First-principles data

CCSD(T)//ωB97X-D3(BJ) gives the insertion channel of the gas-phase SiF₂ + SiF₄ reaction leading to SiF₃SiF₃ (remark: the same calculation in ωB97M-V missed its lab check on activation energies) a H(TS) − H(separated reactants) at 298 K on the singlet (S = 0) surface of 92.5 kJ mol⁻¹.
ωB97M-V//ωB97X-D3(BJ) gives the ligand-exchange pathway from AlF₃ + SiCl(CH₃)₃ to AlClF₂ + SiF(CH₃)₃ in the gas phase (remark: not checked against measurements; the saddle lies below the separated products) a H(TS) − H(separated reactants) at 298 K on the singlet (S = 0) surface of -27.5 kJ mol⁻¹.
ωB97M-V//ωB97X-D3(BJ) predicts that the gas-phase protolysis Ru(Me-amd)2(CO)2 + CH3CH(CH3)OH → Ru(CH3CH(CH3)O)(Me-amd)(CO)2 + HMe-amd (HMe-amd: N,N'-dimethylacetamidine, Me-amd: N,N'-dimethylacetamidinate) (remark: this method missed its lab check on activation energies; the saddle lies below the separated products) has a H(TS) − H(separated reactants) at 298 K on the singlet (S = 0) surface of 25.4 kJ mol⁻¹.
ωB97M-V//ωB97X-D3(BJ) predicts that the gas-phase abstraction Rh(MeCp)(chd) + F → Rh(cyclo[C(CH2)CHCHCHCH])(chd) + HF (chd: 1,3-cyclohexadiene) (remark: this method missed its lab check on activation energies) has an enthalpy of activation at 298 K (doublet pathway, from separated reactants) of -151.0 kJ mol⁻¹.
PW6B95-D3(BJ)//ωB97X-D3(BJ) gives the gas-phase protolysis Ta((CH3)3CN)(N(CH3)2)3 + H2O2 → Ta((CH3)3CN)(N(CH3)2)2(OOH) + HN(CH3)2 (remark: the same calculation in ωB97M-V missed its lab check on activation energies; part of the path wasn't followed, so the barrier may be higher) a H(TS) − H(separated reactants) at 298 K on the singlet (S = 0) surface of -29.7 kJ mol⁻¹.
CCSD(T)//ωB97X-D3(BJ) gives the gas-phase reaction SiCl(CH₃)₃ + PH₃ → CH₃SiCl(CH₃)PH₂ + CH₄ (remark: the same calculation in ωB97M-V missed its lab check on activation energies) a H(TS) − H(separated reactants) at 298 K on the singlet (S = 0) surface of 280.0 kJ mol⁻¹.
PBE0-D3(BJ)//ωB97X-D3(BJ) predicts that Rh(C₂H₄)₂(acac) + HBr → RhH(C₂H₄)₂(acac)Br (gas phase, oxidative addition) (acac: acetylacetonate) (remark: the same calculation in ωB97M-V missed its lab check on activation energies; part of the path wasn't followed, so the barrier may be higher) has a H(TS) − H(separated reactants) at 298 K on the singlet (S = 0) surface of 23.5 kJ mol⁻¹.
PBE0-D3(BJ)//ωB97X-D3(BJ) gives the gas-phase protolysis RhF6 + H2O2 → Rh(OOH)F5 + HF (remark: the same calculation in ωB97M-V missed its lab check on activation energies; part of the path wasn't followed, so the barrier may be higher) an enthalpy of activation at 298 K (doublet pathway, from separated reactants) of 21.0 kJ mol⁻¹.
PW6B95-D3(BJ)//ωB97X-D3(BJ) predicts that the ligand-exchange pathway from SnH₂(CH₃)₂ + AlH₃ to SnH₃(CH₃) + AlH₂(CH₃) in the gas phase (remark: not checked against measurements) has a H(TS) − H(separated reactants) at 298 K on the singlet (S = 0) surface of 23.3 kJ mol⁻¹.
PW6B95-D3(BJ)//ωB97X-D3(BJ) predicts that the gas-phase ligand exchange Cu(iPr-amd) + SiH2Cl2 → CuH + SiHCl2N(C(CH3)(NCH(CH3)2))(CH(CH3)2) (iPr-amd: N,N'-diisopropylacetamidinate) (remark: not checked against measurements) has a H(TS) − H(separated reactants) at 298 K on the singlet (S = 0) surface of -10.0 kJ mol⁻¹.
ωB97M-V//ωB97X-D3(BJ) gives the gas-phase protonolysis of (EtCp)Rh(CO)2 by CH₃OH, giving Rh(CH₃O)(CO)₂ and EtCpH (EtCpH: 1-ethylcyclopentadiene) (remark: this method missed its lab check on activation energies; the saddle lies below the separated products) a H(TS) − H(separated reactants) at 298 K on the singlet (S = 0) surface of 102.2 kJ mol⁻¹.
PW6B95-D3(BJ)//ωB97X-D3(BJ) predicts that the ligand-exchange pathway from TaH₂Br₃ + SiH₄ to TaH₃Br₂ + SiH₃Br in the gas phase (remark: not checked against measurements; the saddle lies below the separated products) has a H(TS) − H(separated reactants) at 298 K on the singlet (S = 0) surface of 73.5 kJ mol⁻¹.
PBE0-D3(BJ)//ωB97X-D3(BJ) gives the ligand-exchange pathway from Ga(CH₃)₃ + SiCl(CH₃)₃ to Ga(CH₃)₂Cl + Si(CH₃)₄ in the gas phase (remark: not checked against measurements) a H(TS) − H(separated reactants) at 298 K on the singlet (S = 0) surface of 121.1 kJ mol⁻¹.